| Crystal | Symmetry | System | Functional | Remark | Result |
|---|---|---|---|---|---|
| 1T-SSeSn | - | freestanding sheet, 2 layers thick | PBE+D3(BJ) | - | average nearest-neighbor distance ⟨dNN⟩ 2.642 Å; thickness between the outermost atoms 8.999 Å; average interlayer distance d 5.920 Å |
| (0001) diindium trioxide surface | P3₁21 | film thickness 7.4 Å | DFT-PBEsol | - | average nearest-neighbor distance ⟨dNN⟩ 2.064 Å; film thickness (nucleus to nucleus) 6.972 Å; minimum interatomic distance 1.978 Å |
| Al-Cu compound AlCu | P-6m2 | (11-20) surface plane, film thickness 4.1 Å | DFT-r2SCAN | - | average nearest-neighbor distance ⟨dNN⟩ 2.447 Å; film thickness (nucleus to nucleus) 2.838 Å; minimum interatomic distance 2.391 Å |
| (11-20) CSTi₂ surface | P6₃/mmc | film thickness 4.7 Å | DFT-PBEsol | - | average nearest-neighbor distance ⟨dNN⟩ 2.147 Å; film thickness (nucleus to nucleus) 3.820 Å; minimum interatomic distance 2.026 Å |
| magnesium chromate(VI) | I4₁/amd | (110) surface plane, film thickness 4.7 Å | DFT-r2SCAN | doubtful | average nearest-neighbor distance ⟨dNN⟩ 1.724 Å; film thickness (nucleus to nucleus) 4.319 Å; minimum interatomic distance 1.661 Å |
| Sn3SeTe2 | P-3m1 | (11-20) surface, 8.7 Å film | DFT-PBEsol | - | average nearest-neighbor distance ⟨dNN⟩ 2.862 Å; film thickness (nucleus to nucleus) 6.739 Å; minimum interatomic distance 2.758 Å |
| (010) C₂Ge₃Si₅ surface | Cm | film thickness 7.1 Å | DFT-PBEsol | - | average nearest-neighbor distance ⟨dNN⟩ 2.068 Å; film thickness (nucleus to nucleus) 7.065 Å; minimum interatomic distance 1.805 Å |
| (001) ReSTe surface | F-43m | film thickness 5.1 Å | DFT-PBE | - | average nearest-neighbor distance ⟨dNN⟩ 2.465 Å; film thickness (nucleus to nucleus) 3.381 Å; minimum interatomic distance 2.312 Å |